Computed values

## VIr5 (space group Cmmm)
r²SCAN results
imaginary part of the dielectric constant due to interband transitions at 0.5 eV: 149
imaginary part of the dielectric constant due to interband transitions at 0.75 eV: 119
imaginary part of the dielectric constant due to interband transitions at 1 eV: 83
imaginary part of the dielectric constant due to interband transitions at 1.25 eV: 72
imaginary part of the dielectric constant due to interband transitions at 1.5 eV: 54
imaginary part of the dielectric constant due to interband transitions at 2 eV: 43

## Mn$_{2}$AuC (space group No. 194)
r²SCAN results
imaginary part of the dielectric constant due to interband transitions at 0.5 eV: 65
imaginary part of the dielectric constant due to interband transitions at 0.75 eV: 59
imaginary part of the dielectric constant due to interband transitions at 1 eV: 65
imaginary part of the dielectric constant due to interband transitions at 1.25 eV: 47
imaginary part of the dielectric constant due to interband transitions at 1.5 eV: 33
imaginary part of the dielectric constant due to interband transitions at 2 eV: 21

## Zr$_{3}$NiSi$_{2}$ (space group No. 62)
r²SCAN results
imaginary part of the dielectric constant due to interband transitions at 3 eV: 13
imaginary part of the dielectric constant due to interband transitions at 5 eV: 9.7

## Mg$_{2}$ZrNb$_{3}$N$_{6}$ (space group No. 12)
r²SCAN results
imaginary part of the dielectric constant due to interband transitions at 3 eV: 10
imaginary part of the dielectric constant due to interband transitions at 5 eV: 3.6

## Sr$_{3}$Cu$_{4}$Sn$_{4}$ (space group No. 71)
r²SCAN results
imaginary part of the dielectric constant due to interband transitions at 3 eV: 9.5
imaginary part of the dielectric constant due to interband transitions at 5 eV: 6.1

## MoCr$_{2}$Ge (space group No. 131)
r²SCAN results
imaginary part of the dielectric constant due to interband transitions at 0.5 eV: 62
imaginary part of the dielectric constant due to interband transitions at 0.75 eV: 43
imaginary part of the dielectric constant due to interband transitions at 1 eV: 38
imaginary part of the dielectric constant due to interband transitions at 1.25 eV: 34
imaginary part of the dielectric constant due to interband transitions at 1.5 eV: 31
imaginary part of the dielectric constant due to interband transitions at 2 eV: 24

## Ta3CP (space group Cmcm)
r²SCAN results
imaginary part of the dielectric constant due to interband transitions at 0.5 eV: 104
imaginary part of the dielectric constant due to interband transitions at 0.75 eV: 56
imaginary part of the dielectric constant due to interband transitions at 1 eV: 38
imaginary part of the dielectric constant due to interband transitions at 1.25 eV: 31
imaginary part of the dielectric constant due to interband transitions at 1.5 eV: 27
imaginary part of the dielectric constant due to interband transitions at 2 eV: 15

## Sr$_{2}$RhPd$_{3}$Ga$_{4}$ (space group No. 115)
r²SCAN results
imaginary part of the dielectric constant due to interband transitions at 3 eV: 6.1
imaginary part of the dielectric constant due to interband transitions at 5 eV: 4.5

## Yb$_{2}$ScSbO$_{6}$ (space group No. 14)
r²SCAN results
imaginary part of the dielectric constant due to interband transitions at 0.5 eV: 19
imaginary part of the dielectric constant due to interband transitions at 0.75 eV: 8.6
imaginary part of the dielectric constant due to interband transitions at 1 eV: 1.8
imaginary part of the dielectric constant due to interband transitions at 1.25 eV: 0.22
imaginary part of the dielectric constant due to interband transitions at 1.5 eV: 1.5
imaginary part of the dielectric constant due to interband transitions at 2 eV: 2.8

## PuMo2Si2C (space group P4/mmm)
r²SCAN results
imaginary part of the dielectric constant due to interband transitions at 0.5 eV: 30
imaginary part of the dielectric constant due to interband transitions at 0.75 eV: 50
imaginary part of the dielectric constant due to interband transitions at 1 eV: 41
imaginary part of the dielectric constant due to interband transitions at 1.25 eV: 31
imaginary part of the dielectric constant due to interband transitions at 1.5 eV: 25
imaginary part of the dielectric constant due to interband transitions at 2 eV: 22

## In$_{7}$Ga$_{3}$Sn$_{2}$ (space group No. 10)
r²SCAN results
imaginary part of the dielectric constant due to interband transitions at 0.5 eV: 183
imaginary part of the dielectric constant due to interband transitions at 0.75 eV: 109
imaginary part of the dielectric constant due to interband transitions at 1 eV: 68
imaginary part of the dielectric constant due to interband transitions at 1.25 eV: 55
imaginary part of the dielectric constant due to interband transitions at 1.5 eV: 44
imaginary part of the dielectric constant due to interband transitions at 2 eV: 26

## LiY3Tl4 (space group R-3m)
r²SCAN results
imaginary part of the dielectric constant due to interband transitions at 0.5 eV: 80
imaginary part of the dielectric constant due to interband transitions at 0.75 eV: 44
imaginary part of the dielectric constant due to interband transitions at 1 eV: 32
imaginary part of the dielectric constant due to interband transitions at 1.25 eV: 26
imaginary part of the dielectric constant due to interband transitions at 1.5 eV: 27
imaginary part of the dielectric constant due to interband transitions at 2 eV: 22

## RhPd$_{2}$PtGa$_{2}$ (space group No. 26)
r²SCAN results
imaginary part of the dielectric constant due to interband transitions at 0.5 eV: 78
imaginary part of the dielectric constant due to interband transitions at 0.75 eV: 57
imaginary part of the dielectric constant due to interband transitions at 1 eV: 47
imaginary part of the dielectric constant due to interband transitions at 1.25 eV: 36
imaginary part of the dielectric constant due to interband transitions at 1.5 eV: 31
imaginary part of the dielectric constant due to interband transitions at 2 eV: 22

## Ca2Zn3Ga4Sn (space group P-4m2)
r²SCAN results
imaginary part of the dielectric constant due to interband transitions at 0.5 eV: 33
imaginary part of the dielectric constant due to interband transitions at 0.75 eV: 24
imaginary part of the dielectric constant due to interband transitions at 1 eV: 19
imaginary part of the dielectric constant due to interband transitions at 1.25 eV: 19
imaginary part of the dielectric constant due to interband transitions at 1.5 eV: 26
imaginary part of the dielectric constant due to interband transitions at 2 eV: 27

## BaSn$_{2}$Bi (space group No. 63)
r2SCAN+rVV10 results
imaginary part of the dielectric constant due to interband transitions at 0.5 eV: 56
imaginary part of the dielectric constant due to interband transitions at 0.75 eV: 53
imaginary part of the dielectric constant due to interband transitions at 1 eV: 48
imaginary part of the dielectric constant due to interband transitions at 1.25 eV: 34
imaginary part of the dielectric constant due to interband transitions at 1.5 eV: 30
imaginary part of the dielectric constant due to interband transitions at 2 eV: 20

## YPdGa (space group No. 187)
r²SCAN results
imaginary part of the dielectric constant due to interband transitions at 3 eV: 4.7
imaginary part of the dielectric constant due to interband transitions at 5 eV: 7.5

## HfMoAl (space group No. 74)
r²SCAN results
imaginary part of the dielectric constant due to interband transitions at 0.5 eV: 62
imaginary part of the dielectric constant due to interband transitions at 0.75 eV: 40
imaginary part of the dielectric constant due to interband transitions at 1 eV: 41
imaginary part of the dielectric constant due to interband transitions at 1.25 eV: 42
imaginary part of the dielectric constant due to interband transitions at 1.5 eV: 32
imaginary part of the dielectric constant due to interband transitions at 2 eV: 23

## Ca$_{2}$Ir$_{5}$Ga$_{4}$ (space group No. 69)
r²SCAN results
imaginary part of the dielectric constant due to interband transitions at 3 eV: 9.3
imaginary part of the dielectric constant due to interband transitions at 5 eV: 5.8

## NaAg5Br8 (space group I-4)
r2SCAN+rVV10 results
imaginary part of the dielectric constant due to interband transitions at 0.5 eV: 14
imaginary part of the dielectric constant due to interband transitions at 0.75 eV: 6.8
imaginary part of the dielectric constant due to interband transitions at 1 eV: 3.9
imaginary part of the dielectric constant due to interband transitions at 1.25 eV: 3.7
imaginary part of the dielectric constant due to interband transitions at 1.5 eV: 2.2
imaginary part of the dielectric constant due to interband transitions at 2 eV: 0.62

## ScZrNi$_{2}$Sn$_{2}$ (space group No. 160)
r²SCAN results
imaginary part of the dielectric constant due to interband transitions at 3 eV: 22
imaginary part of the dielectric constant due to interband transitions at 5 eV: 13

## SrCu4As2 (space group R-3m)
r²SCAN results
imaginary part of the dielectric constant due to interband transitions at 0.5 eV: 11
imaginary part of the dielectric constant due to interband transitions at 0.75 eV: 4.1
imaginary part of the dielectric constant due to interband transitions at 1 eV: 3.9
imaginary part of the dielectric constant due to interband transitions at 1.25 eV: 5.9
imaginary part of the dielectric constant due to interband transitions at 1.5 eV: 16
imaginary part of the dielectric constant due to interband transitions at 2 eV: 19

## SrCa$_{2}$GaO (space group No. 123)
r²SCAN results
imaginary part of the dielectric constant due to interband transitions at 3 eV: 8.8
imaginary part of the dielectric constant due to interband transitions at 5 eV: 4.2

## NbNiSn (space group P63/mmc)
r²SCAN results
imaginary part of the dielectric constant due to interband transitions at 3 eV: 17
imaginary part of the dielectric constant due to interband transitions at 5 eV: 12

## TiCoIrGa (space group No. 216)
r²SCAN results
imaginary part of the dielectric constant due to interband transitions at 0.5 eV: 33
imaginary part of the dielectric constant due to interband transitions at 0.75 eV: 25
imaginary part of the dielectric constant due to interband transitions at 1 eV: 12
imaginary part of the dielectric constant due to interband transitions at 1.25 eV: 10
imaginary part of the dielectric constant due to interband transitions at 1.5 eV: 15
imaginary part of the dielectric constant due to interband transitions at 2 eV: 14